Calculated properties

PET-OMat-S (machine-learned potential) predicts that GaAl$_{3}$Sb$_{4}$ in P-4m2 has a mean lattice thermal conductivity at 300 K of 27.41 W/(m K), a lattice thermal conductivity across the c axis at 300 K of 28.71 W/(m K), a lattice thermal conductivity along the c axis at 300 K of 24.81 W/(m K) and a mean lattice thermal conductivity at 300 K with a single isotope of each element of 27.81 W/(m K).

PET-OMAD-S (machine-learned potential) gives Ga2STe2 in Imm2 a mean lattice thermal conductivity at 300 K of 3.963 W/(m K) and a mean lattice thermal conductivity at 300 K with a single isotope of each element of 4.035 W/(m K).

GGA-PBEsol predicts that zinc-blende CdSe has a mean lattice thermal conductivity at 300 K of 8.834 W/(m K) and a mean lattice thermal conductivity at 300 K with a single isotope of each element of 9.151 W/(m K). Experiment gives CdSe (hexagonal, P63mc) a thermal conductivity of 0.09 W/(cm K).

PET-OMat-S (machine-learned potential) gives Al$_{2}$B$_{4}$N$_{3}$P$_{3}$ in C222 (+1.5% axial strain in the [100] direction) a mean lattice thermal conductivity at 300 K of 24.24 W/(m K) and a mean lattice thermal conductivity at 300 K with a single isotope of each element of 24.47 W/(m K).